[DFT-r2SCAN] Ru at the coincidence interface of Mo(110) with bcc Ta(110), one solute atom per 0.63 nm², matched at 9:8 surface cells, rotated by 19.5°, Ta strained by 1.1% and 1.1% (remark: this method missed its lab check; an idealized interface, with no sites tried inside the Ta; an atom of the conductor has entered the other material): solute-induced change in the work of separation per solute atom in the Rice-Wang model, solute on the Ta side after fracture (negative = embrittling) = -0.70 eV, change in work of separation per unit area (solute on the Ta fracture surface) = -0.18 J/m2
[RPBE] RhAl (CsCl prototype), Σ3 (111)[1-10] symmetric tilt grain boundary, Zn on Al site, 1 solute atom per 0.61 nm² (remark: not checked against measurements; the fracture surfaces are metastable): ΔW_sep per solute atom (Rice-Wang), solute at the most stable site of either fracture surface, negative for embrittlement = -0.12 eV
[RPBE] Zn segregated to the coincidence interface between Cu(111) and N-terminated wurtzite AlN(000-1), areal solute density 1/0.72 nm⁻², commensurate 13:9 surface cells, θ = 13.9°, ε(AlN) = -2.2%, -2.2% (remark: the same calculation in r2SCAN missed its lab check; an idealized interface, with no sites tried inside the AlN; the cell's two interfaces act on each other across the thin layer; the conductor would break within itself first; the fracture surfaces are metastable): solute-induced change in the work of separation per solute atom in the Rice-Wang model, solute on the Cu side after fracture (negative = embrittling) = 0.20 eV
[RPBE+D4] Cl at the coincidence interface of Cu(111) with two sheets of 2H-MoS2, areal solute density 1/1.04 nm⁻², commensurate 19:12 surface cells, θ = 6.6°, ε(MoS2) = -0.2%, -0.2% (remark: the same calculation in r2SCAN missed its lab check; an idealized interface, with no sites tried inside the MoS2; includes a transfer of charge that parted faces wouldn't have): ΔW_sep per solute atom (Rice-Wang), solute on the MoS2 fracture surface, negative for embrittlement = -0.14 eV
[DFT-r2SCAN] antimony at the coincidence-lattice interface of copper (111) with the nitrogen-terminated (111) face of TiN, areal solute density 1/0.66 nm⁻², commensurate 4:3 surface cells, θ = 30°, ε(TiN) = -2.4%, -2.4% (remark: this method missed its lab check; an idealized interface, with no sites tried inside the TiN): solute-induced change in the work of separation per solute atom in the Rice-Wang model, solute on the Cu side after fracture (negative = embrittling) = -2.09 eV, change in work of separation per unit area (solute on the Cu fracture surface) = -0.50 J/m2
[DFT-PBEsol] fcc Al Σ19(331)[1-10] STGB containing a solute Cu atom, 1 solute atom per 0.87 nm² (remark: only its sign in r2SCAN was checked against measurements): effect of solute on work of separation, per solute atom, Rice-Wang (positive = cohesion-enhancing, negative = embrittling), without solute rearrangement to other surface sites = 0.57 eV
[DFT-r2SCAN] Nb at a Σ = 7 (0001) twist boundary in hcp Ru, 1 solute atom per 1.33 nm² (remark: only its sign was checked against measurements): ΔW_sep per solute atom (Rice-Wang), solute at the most stable site of either fracture surface, negative for embrittlement = -0.18 eV, change in work of separation per unit area (solute at its most stable site on either fracture surface) = -0.02 J/m2
[DFT-r2SCAN] Sb at the Σ9 (221)[1-10] symmetric tilt grain boundary in bcc Mo, one solute atom per 0.89 nm² (remark: only its sign was checked against measurements): effect of solute on work of separation, per solute atom, Rice-Wang (positive = cohesion-enhancing, negative = embrittling), without solute rearrangement to other surface sites = -1.59 eV, change in work of separation per unit area (solute left in its as-cleaved position) = -0.29 J/m2